{"compound": "Ti4Rh5Sn6", "space_group": "R-3m", "method": "r2SCAN meta-GGA", "volume per atom [Å³/atom]": 20}
{"compound": "Rb2TeSe4", "space_group": "Cmcm, #63", "method": "r2SCAN+rVV10", "volume per atom [Å³/atom]": 32}